| Crystal | Case | Method | Computed maximum gap around the Fermi energy [eV] | Computed E_gap (HOMO-LUMO) [eV] |
|---|---|---|---|---|
| In2Ga4Te3S3 | I(Te) (next to 3 Ga) in a sheet, 1 in every 9 substituted | hybrid DFT (HSE06) | 2.009 | 0.000 |